First-principles data

HSE predicts that TbYSi2O7 (space group C2) (remark: 4f levels left out) has a theoretical least direct gap of 6.54 eV.

r²SCAN+rVV10 predicts that SrPdBr5 (space group C2/c) has a theoretical least direct gap of 0.13 eV.

HSE gives NaEuMnH6 (space group F-43m) a theoretical least direct gap of 1.40 eV.

HSE predicts that Ra2CmO4 (space group Pbam) has a theoretical least direct gap of 1.77 eV and a theoretical band gap with spin-orbit coupling of 1.76 eV.

r²SCAN gives CsGdO2 (space group R-3m) a theoretical least direct gap of 3.02 eV.

HSE predicts that KOCN (space group R3m) has a theoretical least direct gap of 6.05 eV and a theoretical band gap with spin-orbit coupling of 5.79 eV.

r²SCAN+U gives InUCl6 (space group R-3) a theoretical least direct gap of 1.60 eV and a theoretical band gap with spin-orbit coupling of 1.37 eV.

HSE gives RaPa2S5 (space group I4/mcm) a theoretical least direct gap of 0.71 eV.

HSE predicts that TiSnF6 (space group C2/m) has a theoretical least direct gap of 3.86 eV, a theoretical band gap with spin-orbit coupling of 3.79 eV and a theoretical least direct gap with spin-orbit coupling of 3.85 eV.

r²SCAN predicts that TlScSb2O8 (space group Cmmm) has a theoretical least direct gap of 1.70 eV and a theoretical band gap with spin-orbit coupling of 1.71 eV.

HSE predicts that Yb2Ru2O7 (space group Fd-3m) has a theoretical least direct gap of 2.04 eV.

HSE gives LiMnFeF6 (space group P321) a theoretical least direct gap of 3.16 eV.

HSE gives Sn2TeI2 (space group R-3m) a theoretical least direct gap of 1.24 eV, a theoretical band gap with spin-orbit coupling of 1.05 eV and a theoretical least direct gap with spin-orbit coupling of 1.05 eV.

HSE predicts that Ag3HS2 (space group R-3m) has a theoretical least direct gap of 2.66 eV and a theoretical band gap with spin-orbit coupling of 2.50 eV.

HSE gives Rb4MnS4 (space group P4_2/nmc) a theoretical least direct gap of 0.82 eV.

HSE gives Sr3ScAs3 (space group Pnma) a theoretical least direct gap of 2.00 eV and a theoretical band gap with spin-orbit coupling of 1.81 eV.

HSE predicts that Na3Al(SO4)3 (space group R-3) has a theoretical least direct gap of 7.76 eV and a theoretical band gap with spin-orbit coupling of 7.70 eV.

r²SCAN predicts that AlP2O6F (space group C2/c) has a theoretical least direct gap of 6.79 eV.

HSE gives CsRbGeOSe2 (space group P-1) a theoretical least direct gap of 3.46 eV and a theoretical band gap with spin-orbit coupling of 3.27 eV.

HSE gives KNpVO6 (space group C2) a theoretical least direct gap of 3.64 eV.

HSE predicts that C8H16N6O6S2 (space group P-1) has a theoretical least direct gap of 5.35 eV and a theoretical band gap with spin-orbit coupling of 5.33 eV.

HSE gives Mg2InTi3S8 (space group R-3m) a theoretical least direct gap of 1.67 eV.

r²SCAN+U gives CuZn2F6 (space group Pnnm) a theoretical least direct gap of 2.83 eV.

HSE predicts that Ba3Ca2Si2N6 (space group C2/c) has a theoretical least direct gap of 2.77 eV and a theoretical band gap with spin-orbit coupling of 2.64 eV.

HSE predicts that quadruple perovskite BiMn7O12 (space group Cm) has a theoretical least direct gap of 1.05 eV.

HSE predicts that PbAcO2Br (space group I4mm) has a theoretical least direct gap of 3.99 eV, a theoretical band gap with spin-orbit coupling of 3.32 eV and a theoretical least direct gap with spin-orbit coupling of 3.78 eV.

HSE gives SrCaFe2O5 (space group Pna21) a theoretical least direct gap of 3.33 eV.

HSE predicts that RaSrO2 (space group R-3m) has a theoretical least direct gap of 3.84 eV, a theoretical band gap with spin-orbit coupling of 3.70 eV and a theoretical least direct gap with spin-orbit coupling of 3.70 eV.

GW (G0W0@r²SCAN) gives γ-Ba4Ta2O9 (space group P6_3/m) a theoretical least direct gap of 6.13 eV, a quasiparticle weight at valence top of 0.77, a quasiparticle weight at conduction bottom of 0.85, a theoretical band gap with spin-orbit coupling of 6.08 eV and a theoretical least direct gap with spin-orbit coupling of 6.12 eV.

HSE gives C7H4ONBr (space group P2_1) a theoretical least direct gap of 3.50 eV and a theoretical band gap with spin-orbit coupling of 3.50 eV.

HSE gives C32H30Si2 (space group P-1) a theoretical least direct gap of 1.01 eV and a theoretical band gap with spin-orbit coupling of 0.91 eV.

r²SCAN+rVV10 gives C14H12BrNO2 (space group Pc) a theoretical least direct gap of 2.20 eV.